compound; case; functional; remark; result
Sr–Os pair (neutral atoms, isolated); lowest-lying state found, classical elastic scattering, repulsive part of the interaction, vs. relative kinetic energy; scalar-relativistic MP2; "not checked against measurements; far from CCSD(T), as second order isn't enough"; "transport cross section at 100 eV 4.84 Å²; transport cross section at 300 eV 3.24 Å²; transport cross section at 1000 eV 1.88 Å²"
an O vacancy with added 2 F near the interface of amorphous HfO2 on amorphous In2O3; 0.6 Å into the amorphous In2O3 from interface 1; hybrid DFT (HSE06); one site in one model; M_tot (spin) for charge state 0 0.00 Bohr magnetons
SiMe3(OMe) adsorbed on amorphous Si3N4 with 4.3 NH2 and 4.3 NH per nm²; molecular adsorption, coverage 0.86 nm⁻²; ωB97M-V//r2SCAN+rVV10; "not checked against measurements; one small patch, and a learned potential made the glass; the surface is metastable, as it has a lower form"; adsorption energy (negative if bound) -0.77 eV
Si(OSiH3)2F-OSiH3 cluster model of SiO2 at the first transition state of silicon–oxygen bond scission by NH2O⁻ in water; "3 further explicit waters, etchant at 1 mol/L, associative path; at this point: Si-O forms and H transfer"; B3LYP-D4/C-PCM; -; "length of the Si–O bond to the leaving group 1.623 Å; abs(ν_imag) 148 cm^-1; bond-forming Si–O distance 2.342 Å; attack angle relative to the bond to the leaving group 84 °"
gaseous HfCp2(OH); name: bis(cyclopentadienyl)(hydroxo)hafnium; B2GP-PLYP-D3(BJ)//ωB97X-D3(BJ); not checked against measurements; "vertical IP 5.51 eV; adiabatic ionization potential 5.46 eV"
lone platinum atom on a free-standing one-layer 1T-PtSe2 membrane with two Se vacancies, one in each face and as near each other as possible; -; r2SCAN+rVV10; this method missed its lab check; "−ΔE_ads at the most stable site, relative to the free atom 6.12 eV; transition-state energy relative to the isolated atom, for passage through the sheet -4.26 eV; energy relative to bulk Pt at its deepest site -0.01 eV; transition-state energy of through-layer migration, bulk platinum as reference 1.85 eV; ΔE at the most stable site, relative to an adatom on the defect-free sheet -2.59 eV; energy relative to an adatom on the pristine sheet at the transition state for passing through -0.72 eV"
aqueous [SiO(C2H3NO2)(OH)2]²⁻; "tetrahedral, singlet, ligand bound by 1 O on N; ligand, in any protonation state: acetohydroxamate"; ωB97M-V/SMD//B3LYP-D4 with no outer waters; -; "net atomic charge of silicon from intrinsic atomic orbitals 1.83 e; intrinsic atomic orbital charge on the acetohydroxamate ligand -1.45 e; partial charge of the oxo oxygen in the intrinsic atomic orbital basis -1.24 e; mean IAO fragment charge per hydroxido ligand -0.57 e; max q_IAO(H) 0.407 e"
CH3NCH adsorbate on a Ni/Si-terminated NiSi(010) slab (bulk axes b < a < c); -; rev-vdW-DF2; -; "nearest surface Si distance from adsorbate C 1.89 Å; nearest surface Si distance from adsorbate N 1.87 Å; d_C–H of the adsorbed species 1.10 Å; longest C-N bond length in the adsorbate 1.46 Å"